compound	symmetry	case	theory	remark	result
uncoated rutile-phase SnO2(110)	-	ordered monolayer of the carboxylic acid C13H26O2 (R-COOH → RCOO* + H*, R = dodecyl, H* on a surface anion), 2.33 molecules/nm², 1 per cell	optB88-vdW on rev-vdW-DF2 geometries	this kind of calculation missed its lab check; sensitive to the slab's thickness; such changes were mostly too negative	WF shift vs. uncoated substrate (flat-band vacuum-level step) -1.95 eV
carbon	Fd-3m	C vacancy adjacent to interstitial H, M_tot = 2 μ_B at q = -1, M_tot = 1 μ_B at q = -2	HSE06	such barriers missed their lab check, and real ones can be far lower	Marcus barrier for electron capture in charge state -1 0.88 eV
gas-phase dissociation LaCl3(thf)⁺ → LaCl2(thf) + Cl⁺	-	thf: tetrahydrofuran	ωB97M-V//ωB97X-D3(BJ)	not checked against measurements	reaction energy for dissociation at 0 K 9.21 eV
cubic yttrium(III) oxide	-	Al-on-Y substitution adjacent to a Ge-on-Y substitution, charge 0, spin 1/2, on the Y site with 6 O at a mean 2.28 Å and the Y site with 6 O at a mean 2.28 Å, about C1 symmetry, nucleus: Ge with 3 O at 1.82 to 1.89 Å, part of the defect and with the most spin	HSE06	this charge is never the stable one; the isotropic part lacks core polarization	isotropic ⁷³Ge hyperfine constant -808 MHz; ⁷³Ge axial hyperfine parameter b (defined by A∥ = a + 2b) -16.9 MHz
CHCOH* → CCOH* + H* on Ir(100)	-	-	harmonic transition-state theory on RPBE//rev-vdW-DF2	-	log10(k1/s⁻¹), forward step, T = 200 °C 2.6; log10(k1/s⁻¹), forward step, T = 300 °C 4.5; log10(k1/s⁻¹), forward step, T = 400 °C 5.8; log10 of the reverse rate constant in s⁻¹ at 300 °C, per site at unit coverages 6.7; log₁₀ of the surface reaction probability per collision from the gas phase at 300 °C 0.0
otherwise H-covered Si(111)	-	band of the Si-H stretch of SiH bonded to three Si (one mode per cell) at the reacting site after the step BH3(g) → BH2* + H* (at two neighbouring top atoms (bare Si and bare Si)), 1.2 nm² cell	r2SCAN+rVV10	the product may have lower forms	⟨d⟩ of the stretching bonds 1.494 angstrom; Cartesian interatomic force constant along the bond 15.9 eV/Å²
surface reaction Co(CO)3(NO)(a) → Co(CO)3(a) + NO(a) on Si-terminated CoSi2(111) with H preadsorbed at 8.1 atoms nm⁻²	-	supercell area of 1.12 nm²	optB88-vdW//rev-vdW-DF2	the same calculation in rev-vdW-DF2 missed its lab check on clean surfaces' barriers; counts from the reactant's rearranged layer; the top may be too high, as its layer is in a higher form than the reactant's; the clean surface's value is doubtful; DFT didn't follow the whole path; it binds differently on the clean surface	difference in gas-referenced transition-state energy between the covered and clean surfaces (covered − clean) -0.16 eV
surface reaction AlH3Cl* + RuCl3* ⟶ RuHCl3* + AlH2Cl* on the Al/Ru-terminated RuAl(110) slab	-	-	harmonic transition-state theory on r2SCAN+rVV10//rev-vdW-DF2	the same calculation in rev-vdW-DF2 missed its lab check on barriers; the path may rise further; only an estimate, as no saddle converged; the slab's lower magnetic state isn't used	log10 of the site-normalized forward rate constant in s⁻¹ at unit coverages, 200 °C 10.0; log10 of the site-normalized forward rate constant in s⁻¹ at unit coverages, 300 °C 10.5; log10 of the site-normalized forward rate constant in s⁻¹ at unit coverages, 400 °C 10.9; log10 of the reverse rate constant in s⁻¹ at 300 °C, per site at unit coverages 0.2
clean monoclinic HfO2(001) surface	-	O atom (bonded to C and Al, and to Hf of the surface) of intact adsorbed AlMe2(OiPr), coverage 0.95 × 10¹⁴ cm⁻²	r2SCAN ΔSCF on r2SCAN+rVV10 geometries	not checked against measurements; the surface is metastable, as it has a lower form; at best metastable, as a reacted form is lower; a bond of the surface opens	O 1s binding energy shift relative to O bonded to C and Al in gas-phase AlMe2(OiPr) 0.76 eV; initial-state part of the O 1s shift (relative to O bonded to C and Al in gaseous AlMe2(OiPr)) 2.23 eV; final-state (screening) part of the O 1s shift (relative to O bonded to C and Al in gaseous AlMe2(OiPr)) -1.47 eV
AlCl3 adsorbed on Al/Co-terminated CoAl(110) precovered with 3.3 PF3 per nm²	-	0.91 nm² cell	RPBE//rev-vdW-DF2	the same calculation in rev-vdW-DF2 missed its lab check on clean surfaces	adsorption energy, with more negative values meaning stronger binding -0.24 eV
OH/H-terminated AlN(10-10) (one OH per surface Al, one H per surface N)	-	etch step *Al + *OH + HCl(g) + H2O(g) → *Al-Cl + H2O(g) + H2O(g) (HCl turning OH into H2O, with H2O as the proton's relay), cell area 0.93 nm²	r2SCAN+rVV10	not checked against measurements; a higher saddle may lie on the way; the saddle covers only a later part of the step; the surface is metastable, as it has a lower form	ΔE‡ from an intermediate 0.66 eV; transition-state energy minus the sum of the isolated reactant energies -0.74 eV; overall reaction barrier, taken as the greatest climb from any state to a later one on the energy profile including desorption 1.23 eV
NH2/H-terminated GaN(10-10) (one NH2 on each top-layer Ga, one H on each top-layer N)	-	C atom (in C5H7O2, which has no bond to the surface; bonded to 3 H and C; one of 2 alike) of reacted acetylacetone (enol) (split into C5H7O2 (with no bond to the surface) and H (on N)), coverage 1.01 × 10¹⁴ cm⁻²	r2SCAN ΔSCF on r2SCAN+rVV10 geometries	its lab check passed, but had no case like this; other products may be lower	C 1s core-level binding energy (CLBE, from the surface's pre-adsorption vacuum level, aligned to one measured peak) 289.33 eV
amorphous In-Ga mixed oxide with a molar In-to-Ga ratio of 1:2	-	O atom (bonded to 1 In and 2 Ga at 1.85 to 2.16 Å) (the higher in coupling of 2 such), defect-free quenched configuration #6	r2SCAN with semicore states	such values missed their lab check; a learned potential made the glass	¹⁷O NMR quadrupolar coupling parameter C_Q 4.72 MHz
atomic B adlayer on Rh(100)	-	supercell area of 1.16 nm²	r2SCAN+rVV10//rev-vdW-DF2	the surface itself rearranges; the thin slab's top layer has slid	adlayer formation energy per adsorbate at 13.8/nm², with gaseous BH3 and H2 as reference states -2.09 eV
amorphous In-Zn mixed oxide with a molar In-to-Zn ratio of 1:3	-	O atom (bonded to 1 In and 3 Zn; to 1 In and 4 Zn without the defect; 2.77 Å from the defect) at an O vacancy holding one H (charge -1; as H on metal; the missing O was bonded to 1 In and 3 Zn; nearest metals In at 1.7 Å, Zn at 1.9 Å, Zn at 2.0 Å, Zn at 2.2 Å and Zn at 3.1 Å)	r2SCAN	such values missed their lab check; a learned potential made the glass; it may ionize in a larger cell; metals trap two of the electrons, and in HSE06 such forms are almost never as stable as charge +1	¹⁷O NMR quadrupolar coupling parameter C_Q 2.69 MHz; EFG asymmetry parameter η 0.28
amorphous Ga2O3	-	Ga atom (bonded to 5 O; 3.53 Å from the defect) at an O vacancy with one H 3.0 Å away (charge -1; as H on metal; the missing O was bonded to 3 Ga; the metals nearest to the vacant site are Ga at 1.0 Å, Ga at 1.8 Å, Ga at 2.5 Å, Ga at 3.0 Å and Ga at 3.2 Å)	r2SCAN	not checked against measurements; a learned potential made the glass; metals trap two of the electrons; includes a lasting rearrangement of the glass; without the cell's charged background, about 0.2 eV higher per unit of positive charge; with the core hole its sign may differ	initial-state contribution to the Ga 1s binding energy shift from the average over Ga atoms in the defect-free film 0.16 eV; Ga 1s binding energy shift without final-state effects, relative to the same atom in the absence of the defect -0.04 eV
gaseous SeH(SMe)	-	name: hydrido(methanethiolato)selenium	binary-encounter-Bethe (BEB) theory on G0W0 levels//ωB97X-D3(BJ)	this method missed its lab check	maximum total ionisation cross section by electron impact 12.1 Å²
pristine C54 TiSi2(001)	-	C atom (bonded to O and Co, and to 2 Si and Ti of the surface; one of 4 alike) of intact adsorbed dicobalt hexacarbonyl tert-butylacetylene, coverage 0.64 × 10¹⁴ cm⁻²	r2SCAN ΔSCF on r2SCAN+rVV10 geometries	its lab check passed, but had no case like this; the thin slab distorts; the surface is metastable, as it has a lower form; partly dissociated, with a bond stretched by over 18%	C 1s core-level binding energy relative to EF (calibrated against one experimental peak) 284.52 eV
Zn2SnO4 (P4122) with Si on 3.12% of the Zn sites (7.7×10²⁰ cm⁻³)	-	periodic array of neutral dopants, site beside 4 O, at the undoped r2SCAN lattice, site symmetry 2, no spin-orbit coupling	LAK on r2SCAN geometries	not checked against measurements; another form is close in energy, and other methods may prefer it	VBM shift upon doping, with host-core alignment -0.019 eV; spectral weight retained by the valence band edge 91 %; Si character of the VBM 0.0 %; dopant-induced CB edge shift (host-core reference) -0.117 eV; remaining spectral weight at the bottom of the conduction band 98 %; proportion of the CBM wavefunction residing on Si 0.9 %
alpha-quartz germanium oxide	P3_121	Al-on-Ge substitution adjacent to a P-on-Ge substitution, charge +1, spin 1/2, about C1 symmetry, nucleus: O with 1 Al at 1.71 Å and 1 Ge at 1.73 Å, 2.7 Å from the atom with the most spin	r2SCAN on HSE06 geometries	HSE06, which gave the structure, may spread the hole too far; in a test radical the isotropic part was over 25% off the all-electron value	¹⁷O hyperfine coupling (Axx + Ayy + Azz)/3 -21.2 MHz; anisotropic ¹⁷O hyperfine coupling constant b (A∥ = a + 2b) -25.7 MHz
gas-phase insertion pathway from SiCl(CH3)3 + SiF2 to CH3Si(CH3)2SiClF2	-	-	PW6B95-D3(BJ)//ωB97X-D3(BJ)	the same calculation in ωB97M-V missed its lab check on activation energies	enthalpy of the singlet transition state relative to the separated reactants at 298 K 56.7 kJ mol⁻¹
breaking of the germanium–silicon bond of GeH(OH)2-SiH3, a cluster mimicking SiGe, by the F⁻ anion with the NH4⁺ cation in water	-	reactants plus 3 explicit H2O, preformed etchant complex conc. 1 M, associative mechanism	PBE0-D3(BJ)/SMD//B3LYP-D4	this method missed its lab check; ωB97M-V's barriers for Ge and SiGe are far above those from measured etch rates	Gibbs energy of activation at 25 °C taken as the largest increase from the reactants or any preceding minimum 135.1 kJ mol⁻¹; log10 of the pseudo-first-order Eyring rate constant per bond in s⁻¹ at 25 °C and 1 mol/L preassociated etchant -10.9
α-cristobalite SiO2(101) with 4.9 single silanols per nm²	-	reaction O-Cu(acac)* + H2 → O-CuH* + Hacac (co-reactant's ligand exchange; following O-H* + Cu(acac)2 → O-Cu(acac)* + Hacac; the grafted Cu is bonded to one O of the surface), 1.63 nm² cell	ωB97M-V//r2SCAN+rVV10 with a CCSD(T) cluster correction	r2SCAN+rVV10 missed its lab check on barriers	energy barrier measured from the adsorbed state 1.33 eV; ΔE‡ measured from the infinitely separated reactants 1.18 eV
tantalum diboride	P6/mmm	O_i diffusion, highest-D direction, (001) in-plane, exposed to H2O and H2 each at 1 bar, Henrian behavior and no compound precipitation assumed	r2SCAN+rVV10 + harmonic transition-state theory on rescaled r2SCAN geometries and vibrations	not checked against measurements; the real crystal is probably full of vacancies, unlike this ideal one; a lower path may have been missed	common logarithm of the permeability coefficient in atoms per metre per second at 100 °C -42.7; common logarithm of the permeability coefficient in atoms per metre per second at 400 °C -14.8; common logarithm of the permeability coefficient in atoms per metre per second at 800 °C -1.7
rutile TiO2 with 1 Ti replaced by B and 1 by Ta in a supercell of 16 formula units	-	lowest-energy ordering found, stress-free lattice, symmetry P1, ideal rutile axes chosen so that a ≤ b, single domain, mechanically clamped response at 0 K	r2SCAN+rVV10 with PBEsol's Born charges and ε∞	this method missed its lab check; the rutile cell can't hold a distortion that may lower it; the cell is polar, so this may be a frozen ferroelectric's response; undoped rutile TiO2 comes out much too soft	c-axis large-signal dielectric constant κ for a ±1 MV/cm field swing 155; field-induced polarization at 1 MV/cm along c (stiffer field polarity) 13.39 μC/cm2; stored energy density at 1 MV/cm along c (stiffer field polarity) 6.32 J/cm³; P(1 MV/cm) − P(0) along c in the softer sense 13.88 μC/cm2; volumetric energy density stored on charging to 1 MV/cm along c with the softer bias polarity 6.64 J/cm³
V_O+NH near the interface of amorphous La2O3 on amorphous SiO2	-	1.8 Å deep in a-La2O3, measured from interface 1	HSE06	one site in one model; a metastable level; this method missed its lab check	+1/0 trap level above the valence band edge of amorphous La2O3 1.19 eV
platinum	Fm-3m	close-packed B-type step (triangular microfacet) on the (111) surface, no reconstruction, monolayer-high, from the (221) vicinal surface with 8.0 Å wide terraces	r2SCAN+rVV10 on rescaled PBEsol geometries	such dipoles came out smaller than the few measured ones	step dipole moment per repeat unit (positive when it reduces the work function) 0.178 D
dissociation of adsorbed AlClI into AlCl* and I* on Al-terminated Ni2Al3(10-11)	-	-	harmonic transition-state theory on rev-vdW-DF2	this method missed its lab check on barriers	log10(k1/s⁻¹), forward step, T = 200 °C 10.8; log10(k1/s⁻¹), forward step, T = 300 °C 11.0; log10(k1/s⁻¹), forward step, T = 400 °C 11.2; log10 of the reverse rate constant in s⁻¹ at 300 °C, per site at unit coverages 6.1
reaction Ni(iPr-amd)2(g) + 2 SiH3CH3(g) → NiSi2(s) + 7 C2H2(g) + 4 HCN(g) + 14 H2(g)	-	iPr-amd: N,N'-diisopropylacetamidinate	RPBE//rev-vdW-DF2	this method missed its lab check, putting depositions too far uphill	ZPE-uncorrected reaction energy (electronic energies only) 24.42 eV; Gibbs free energy change at 200 °C for gaseous reactants and products each at 1 bar 6.27 eV; Gibbs free energy change at 300 °C for gaseous reactants and products each at 1 bar 3.20 eV; Gibbs free energy change at 400 °C for gaseous reactants and products each at 1 bar 0.09 eV
InGaZnO4 (R3m) with Pb on 11.1% of the In sites (1.4×10²¹ cm⁻³)	-	crystal with Ga and Zn in separate layers, periodic array of neutral dopants, at the undoped r2SCAN lattice, no spin-orbit coupling	TASK on r2SCAN geometries	not checked against measurements	total magnetization per dopant atom 1 Bohr magnetons; magnetisation projected onto the Pb atom 0.33 Bohr magnetons; magnetic moment on the atoms neighboring Pb 0.64 Bohr magnetons
freestanding (101)-oriented tetragonal ZrO2 (P42/nmc) thin film with a thickness of 6 cation layers	-	Miller indices referred to the 3.6 × 3.6 × 5.2 Å cell, unpassivated, 1 Hf_Zr per 45 Å² surface cell, dopants in the second cation layer	r2SCAN+rVV10	not checked against measurements	solution energy (taking up monoclinic HfO2 and giving off monoclinic ZrO2) 0.066 eV per Hf; doping-induced shift of the dopant-side vacuum level relative to the far-side vacuum level 0.01 eV
zircon-type hafnium(IV) silicate	-	Al-on-Si substitution adjacent to a Ti-on-Hf substitution, charge 0, spin 1/2, about Cs symmetry, nucleus: Hf with 8 O at 2.10 to 2.41 Å, 2.41 Å from the atom with the most spin	r2SCAN on HSE06 geometries	the isotropic part lacks core polarization	isotropic hyperfine coupling constant of ¹⁷⁷Hf -8.19 MHz; ¹⁷⁷Hf dipolar HFC A_dip (A∥ = A_iso + 2A_dip) -0.48 MHz